Computed values

## glassy Al-Si-Y-La-O (cation ratio Al:Si:Y:La = 51:20:15:14)
r2SCAN+rVV10 results
remark: a learned potential made the glass; this method failed its lab check; its conductivities tend to be low
thermal conductivity (Allen-Feldman, 300 K): 0.905 W/m-K
thermal diffusivity D at room temperature: 0.410 mm²/s

## glassy Ga-doped SnO2 (21 cation % Ga)
r2SCAN+rVV10 results
remark: a learned potential made the glass
specific heat capacity in the harmonic approximation at 100 K: 0.158 kJ/(kg K)
specific heat capacity in the harmonic approximation at 150 K: 0.240 kJ/(kg K)
specific heat capacity in the harmonic approximation at 200 K: 0.305 kJ/(kg K)
specific heat capacity in the harmonic approximation at 250 K: 0.354 kJ/(kg K)
specific heat capacity in the harmonic approximation at room temperature: 0.390 kJ/(kg K)
specific heat capacity in the harmonic approximation at 400 K: 0.436 kJ/(kg K)

## glassy Hf-Nb-La-Si-O (cation ratio Hf:Nb:La:Si = 42:35:18:5)
r2SCAN+rVV10 results
remark: a learned potential made the glass; this method failed its lab check; its conductivities tend to be low
Allen–Feldman thermal conductivity κAF at T = 600 K: 0.880 W/m-K

## glassy Si-Al-O (cation ratio Si:Al = 75:25)
r2SCAN+rVV10 results
remark: a learned potential made the glass; this method failed its lab check; its conductivities tend to be low
Allen–Feldman thermal conductivity κAF at T = 100 K: 0.448 W/m-K
Allen–Feldman thermal conductivity κAF at T = 150 K: 0.628 W/m-K
Allen–Feldman thermal conductivity κAF at T = 200 K: 0.755 W/m-K
Allen–Feldman thermal conductivity κAF at T = 250 K: 0.848 W/m-K
Allen–Feldman thermal conductivity κAF at T = 400 K: 1.02 W/m-K
Allen–Feldman thermal conductivity κAF at T = 500 K: 1.08 W/m-K

## glassy Hf26.9La11.5O42.5N19.1
r2SCAN+rVV10 results
remark: a learned potential made the glass
specific heat capacity in the harmonic approximation at 500 K: 0.307 kJ/(kg K)
specific heat capacity in the harmonic approximation at 600 K: 0.316 kJ/(kg K)

## amorphous InGaZnO4, S on O's site
DFT-HSE06 results
remark: this method missed its lab check; a learned potential made the glass; only 2 of 6 sites gave a value
σ of the vertical level E − EV over sites, q = 0 → +1: 0.02 eV

## amorphous WO3, As on W's site, mean over sites
DFT-r2SCAN results
remark: the same calculation in HSE06 failed its lab check; a learned potential made the glass
acceptor level (0/-1) above Ev: 0.41 eV
double acceptor level (-1/-2) above Ev: 2.76 eV
triple acceptor level (-2/-3) above Ev: 2.01 eV
transition level (-1/-3) above Ev: 2.38 eV

## amorphous HfAl2O5, S on O's site, mean over sites
DFT-HSE06 results
remark: this method failed its lab check; a learned potential made the glass
double donor level (+2/+1) above Ev: 2.53 eV
double donor level (+2/+1) below Ec: 3.21 eV
donor level (+1/0) above Ev: 1.55 eV
donor level (+1/0) below Ec: 4.18 eV
transition level (+2/0) above Ev: 2.04 eV
transition level (+2/0) below Ec: 3.69 eV